Simulation summary

Formula & Symmetry & Functional & Lowest optical phonon at the zone centre (negative if imaginary) [cm⁻¹] \\
\hline
TaLaN₂O & P2₁/m, monoclinic & PBEsol & 51.90 \\